Simulation summary

According to LAK on r²SCAN geometries, a Zn atom (neighbours O at 1.90, 1.94 and 1.99 Å; H at 1.73 Å; nearest metal Ga at 2.63 Å; 1.73 Å from the defect) at an O vacancy with one H 2.8 Å away (charge -1; as H on metal; the missing O was bonded to 2 Ga and 1 Zn; the metals nearest to the vacant site are Ga at 1.5 Å, Ga at 1.5 Å, Zn at 2.6 Å, Ga at 3.5 Å and Zn at 3.5 Å) in gallium zinc oxide (amorphous, 2 Ga per 1 Zn) (remark: such values missed their lab check; a learned potential made the glass; metals trap two of the electrons) has a zinc-67 quadrupolar coupling C_Q of -19.7 MHz and an asymmetry parameter of the nuclear quadrupole interaction of 0.72.
According to LAK on r²SCAN geometries, an O atom (bonded to 1 In, 1 Ga and 1 Zn; 2.98 Å from the defect) at interstitial H (charge -1; as a hydroxyl; nearest metals Zn at 2.5 Å, In at 2.6 Å, In at 2.7 Å, In at 2.7 Å and In at 2.7 Å) in non-crystalline InGaZnO4 formed by cooling at 3 kelvin per picosecond (remark: such values missed their lab check; a learned potential made the glass; metals trap two of the electrons, and in HSE06 such forms are almost never as stable as charge +1; includes a lasting rearrangement of the glass) has a nuclear quadrupole coupling constant C_Q of ¹⁷O of 4.89 MHz.
At the PBEsol on HSE06 geometries level, Al_Si-N_O in sinoite (disilicon dinitride oxide) (0 charge state, S = 1, near-C1 symmetry) (remark: such values missed their lab check; not corrected for spin contamination) shows a spin-spin dipolar zero-field splitting parameter D of 30364 MHz and a magnitude of the zero-field splitting parameter E (spin-spin contribution only) of 219 MHz.
According to HSE, S on O's site next to a vacancy of O in wurtzite ZnO (P63mc) (net spin 1 μB at charge +1 and 0 μB at charge 0) (remark: one charge is never the lowest (negative U); such energies were too low in their lab check) has a vertical emission energy for radiative electron capture at charge state +1 of 0.09 eV, a vertical photoionisation energy for electron release from charge state 0 of 2.15 eV, a vertical optical emission energy, defect to valence band, charge 0 before capture of 0.40 eV and a vertical excitation energy from the VBM to the defect level, initial charge state +1 of 2.45 eV.
According to r²SCAN ΔSCF on r²SCAN+rVV10 geometries, a surface Hf atom (bonded to 4 O, 2 F and H, and to B of the adsorbate; 1.0 Å below the adsorbate-free surface's top heavy atom) beside reacted B2H6 (rearranged) on fluorinated monoclinic HfO2(001), with 7.6 bridging F per nm² (coverage 0.95 per nm²) (remark: its lab check passed, but had no case like this; one of several forms of this termination; the surface is metastable, as it has a lower form; other products may be lower; less sure for a transition metal in a compound) has a Hf 4f7/2 relative binding energy (substrate line set to zero) of 0.51 eV, an initial-state component of the Hf 4f7/2 binding energy shift with respect to the substrate line of 0.31 eV and a final-state contribution to the Hf 4f7/2 core-level shift relative to the substrate peak of 0.20 eV.
According to GGA-PBEsol, adsorbed atomic H on the (111) surface of Ir (Fm-3m) (unreconstructed, with the B step (close-packed, with a triangular microfacet), on the vicinal (332) surface with terraces 12.5 Å wide, one H per 8.1 Å of step, with H in the terrace's middle, in an hcp hollow, bonded to 3 Ir of the terrace) has a height relative to the unrelaxed terrace of 0.97 angstrom and a shortest H-Ir interatomic distance of 1.88 angstrom.
According to DD-PBE0 on HSE06 geometries, F on O's site next to Si on Hf's site in HfSiO4 (I41/amd) (charge +2, spin 1/2, about C1 symmetry, nucleus: Si with 4 O at 1.57 to 1.67 Å, 1.67 Å from the atom with the most spin) has a spin density integrated over the atom's Voronoi cell of -0.014 electrons.
According to r²SCAN+rVV10, NH2 on the bare dimer-reconstructed (100) surface of diamond, (2×1) with symmetric dimers (0.99 intact molecules per nm²) has an adsorption-induced deformation energy of the surface of 0.47 eV, a distortion energy of the adsorbate, E_dist,ads of 0.03 eV, an interaction energy between the deformed adsorbate and the deformed surface of -4.17 eV, a nonlocal dispersion contribution to the adsorption energy of -0.15 eV, an adsorption ΔZPE of 0.24 eV and a highest adsorbate harmonic frequency of 3562 cm^-1.
At the HSE level, near-interface N vacancy in HfO2/GaN(0001) (d = 1.5 Å into GaN, interface 1: Ga-polar GaN(0001)/HfO2) (remark: one site in one model; a metastable level; this method missed its lab check) shows a (0/-1) charge transition level above the VBM of GaN of 2.64 eV.
At the GGA-PBEsol level, the solute Fe on the (111) surface of platinum (Pt) (Fm-3m) (substitutional Fe in the Pt edge row of a close-packed step (type B, triangular microfacet), Fe–Fe spacing 8.3 Å along the step, unreconstructed vicinal (332) with 12.8 Å terraces) shows a vertical distance above the unrelaxed step edge of -0.21 angstrom, an in-plane offset Δx from the unrelaxed step edge in the step-down direction of -0.26 angstrom and a shortest Fe-Pt interatomic distance of 2.47 angstrom.
At the ωB97M-V with measured sublimation enthalpies level, RhF6 (g) + 3 Zn(C2H5)2 (g) = Rh (s) + 3 ZnF2 (g) + 3 C2H4 (g) + 3 C2H6 (g) (remark: this method missed its lab check) shows a change in enthalpy on reaction, ΔH, at 298 K of -11.67 eV.
According to PBE0-D3(BJ)/SMD//B3LYP-D4, the aqueous cleavage of the Si-Si bond of SiF-Si at a corner of a ten-atom cage cut from silicon and capped with H, as on a (111) face (a cluster model of silicon) by F⁻ with NH4⁺ (1 M pre-complexed etchant, +3 explicit H2O, associative route) (remark: this method missed its lab check) has a ΔGPC relative to isolated reactants (T = 25 °C) of -36.4 kJ mol⁻¹.
According to HSE06 on r²SCAN geometries, a Ga atom (bonded to 4 O; to 5 O without the defect; 3.93 Å from the defect) at interstitial H (charge -1; as H on metal; nearest metals In at 1.8 Å, Zn at 1.9 Å, Ga at 2.3 Å, In at 2.6 Å and In at 3.5 Å) in In-Ga-Zn oxide (amorphous, 2:3:1 metal atomic ratio) (remark: such values missed their lab check; a learned potential made the glass; usually not the lowest form at this charge; includes a lasting rearrangement of the glass) has a ⁷¹Ga NMR quadrupolar coupling parameter C_Q of 20.8 MHz.
According to ωB97M-V/SMD//B3LYP-D4, the second intermediate in the aqueous cleavage of the Si-H bond of SiH(NH2)2-H (a cluster model of hydrogen-rich nitride or polysilazane) by F⁻ (3 further explicit waters, etchant at 1 mol/L, associative path; at this point: adduct) has a Wiberg bond index (WBI) for the Si-H bond to the departing group of 0.74, an IAO charge on the central Si atom of 1.33 e and a leaving-hydrogen IAO charge of -0.32 e.
At the r²SCAN-D4/SMD//B3LYP-D4 level, the aqueous cleavage of the Si-N bond of Si(NHSiH3)F2-NHSiH3 (a cluster model of silicon nitride) by H3PO4 with H3O⁺ (3 further explicit waters, etchant at 1 mol/L, its parts already together, associative path) (remark: this method missed its lab check; ωB97M-V's Si-N barriers are far below those from measured etch rates) shows a maximum Gibbs energy rise from the reactants or any minimum to a later transition state at 25 °C of 51.9 kJ mol⁻¹ and a log10(k_Eyring/s⁻¹) per bond at 25 °C with 1 mol/L pre-associated etchant of 3.7.
At the harmonic transition-state theory on optB88-vdW//rev-vdW-DF2 level, HCOOH* dissociation into HCO* and OH* on Mo(110) with 1.7 preadsorbed (CH3)3CN per nm² (1.75 nm² surface supercell) (remark: the same calculation in rev-vdW-DF2 missed its lab check on clean surfaces' barriers; any barrier to entering the layer is left out) shows a log10 of the unblocked reaction probability per gas-surface encounter at 300 °C (no blocking by the layer) of 0.0.